Computed values

- CoNiY (#74), (001) surface: r2SCAN surface energy 1.62 J/m²
- α-cobalt pyrophosphate (#14): HSE06 formation energy -2.11 eV per atom
- Au3I6MnO18 (#2): r2SCAN volume 16.1 Å³ per atom
- Y2GaP (Cmcm), neutral Ga vacancy, Ga-rich: r2SCAN formation energy 2.29 eV
- Nb5Ga4 (P63/mcm): r2SCAN elongation of the equilibrium shape 1, flatness of the equilibrium shape 1.02, share of the equilibrium shape on its main form of face 35 %, mean surface energy of the equilibrium shape 2.111 J/m², formation energy of a 5 nm particle -0.149 eV per atom, sphericity of the equilibrium shape 0.96
- Li8NbO6 (P-1): r2SCAN magnetic moment 0.00 μB per atom
- CaIrGa3 (Pm-3m), (110) surface: the study of adsorption in HSE06+D4 (starting from r²SCAN's structures) adsorption energy of S by HSE06+D4 -2.311 eV
- Be8Cd7P32PbSn16 (#81): HSE06 formation energy -0.17 eV per atom